DFT results

DD-r2SCAN + one-dimensional multiphonon theory with HSE06 coupling predicts that Hf-site Al in ordered Hf0.5Zr0.5O2 (space group No. 7) (net spin 1 μB at charge 0 and 0 μB at charge -1) (remark: the same atoms are lower as another defect; the carrier changes its orbital on the way; the host also self-traps holes; from an extrapolated curve; near or past the s-wave limit, so it only shows fast capture; such values missed their lab check badly, and real capture can be far faster) has a direct multiphonon capture cross-section at 300 K (hole capture at charge -1) of 3.3e-13 cm².
LDA + Kubo-Greenwood on PBEsol geometries predicts that Mo randomly substituted for Ru in Ru (space group No. 194) (3.1 per 100 lattice sites, atoms at rest, averaged over directions) has a residual resistivity of 3.5 μΩ cm and a residual resistivity per defect concentration of 1.1 μΩ cm per % of sites.
r2SCAN-D4/SMD//B3LYP-D4 gives the aqueous cleavage of the Si-Si bond of SiH(OSiH3)(SiH3)-SiH3 (a cluster model of silicon's native oxide) by water (helped by H3PO4) (3 further explicit waters, etchant at 1 mol/L, associative path) (remark: this method missed its lab check; in ωB97M-V/SMD it lies below a neighboring minimum, so is no barrier from that side) a Gibbs energy of the third transition state relative to the separated reactants (2 H transfers, 25 °C) of 72.7 kJ/mol.
r2SCAN gives an In atom (bonded to 5 O; to 6 O without the defect; 2.30 Å from the defect) at an O vacancy (charge +2; the missing O was bonded to 4 In; nearest metals In at 2.3 Å, In at 2.4 Å, In at 2.4 Å, Zn at 2.8 Å and In at 3.3 Å) in amorphous 1:1:2 indium-gallium-zinc oxide (remark: such values missed their lab check, which had only other elements; a learned potential made the glass; includes a lasting rearrangement of the glass) a quadrupole coupling C_Q of ¹¹⁵In of -171 MHz and a field-gradient asymmetry η of 0.36.
r2SCAN + T-matrix gives the Pd interstitial in Si (neutral) (remark: not checked against measurements; rough, as an atom is too loosely held to be harmonic) a lowest resonant phonon-scattering frequency (sharp or broad, from the scattering phase shifts) of 1.2 THz.
DD-RSH-CAM predicts that Mn on Mg's site in rutile MgF2 (space group P42/mnm) (remark: this method missed its lab check) has a lowest stable charge of -1 e.
HSE06 ΔSCF on r2SCAN geometries predicts that Zn-site Sn in ZnSe (charge +2, atom: Sn with 4 Se at 2.56 Å, part of the defect) (remark: such values missed their lab check, which had only other elements) has a core-level Sn 3d binding-energy shift (relative to Sn on Zn's site at charge 0) of 2.19 eV.
HISS + one-dimensional multiphonon theory with HSE06 coupling gives Si on La's site in hexagonal La2O3 (space group P-3m1) (net spin 0 μB at charge +1 and 1 μB at charge 0) (remark: one charge is never the lowest (negative U); depends on the cell's size; from an extrapolated curve; such values missed their lab check badly, and real capture can be far faster) a direct multiphonon capture cross-section at 300 K (electron capture at charge +1) of 1.3e-14 cm².
HSE06-D3(BJ)//r2SCAN+rVV10 gives the reaction O-H* + Ge2H6 → O-GeH3* + GeH4 (first ligand exchange; GeH3 = germyl) on α-cristobalite SiO2(101) surface with 4.9 single silanol groups/nm² (1.63 nm² cell) a computed gap of the thin slab with its surface states (before the step) of 7.75 eV, a highest occupied level of the slab (before the step, relative to vacuum) of -9.19 eV, a lowest unoccupied level of the slab (before the step, relative to vacuum) of -1.44 eV, a computed gap of the thin slab with its surface states (at the transition state) of 4.15 eV, a computed gap of the thin slab with its surface states (after the step, with any gaseous product gone) of 7.33 eV and a highest occupied level of the slab (after the step, with any gaseous product gone, relative to vacuum) of -8.53 eV.
LC-ωPBE-D3(BJ)/SMD//B3LYP-D4 predicts that hydrolysis of the Si–O bond in the SiO2 cluster model SiF3-OSi(OH)3 by H2O in aqueous solution (6 further explicit waters, in pure water, associative path) (remark: this method missed its lab check; in ωB97M-V/SMD it lies below a neighboring minimum, so is no barrier from that side) has a Gibbs energy of the second transition state relative to the separated reactants (H transfer, 25 °C) of -11.5 kJ/mol.
HISS gives Ir on Ga's site in zinc-blende GaAs (space group F-43m) (net spin 1 μB at charge +1 and 2 μB at charge 0) (remark: the spin is unsure; this method missed its lab check) a transition level above valence band (+1/0) of 0.54 eV and a transition level below conduction band (+1/0) of 1.18 eV.
RPBE on rescaled r2SCAN geometries gives the B interstitial in V2N (space group No. 162) (most stable site, B taken from B2H6 with release of H2) (remark: not checked against measurements; the lowest interstitial has a host atom off its site, which may take a high barrier to reach; in the undisturbed crystal it would dissolve less, bind to vacancies more strongly and perhaps move faster) a solution energy (without zero-point energy) of 0.75 eV and a solution energy (with zero-point energy from r2SCAN) of 0.46 eV.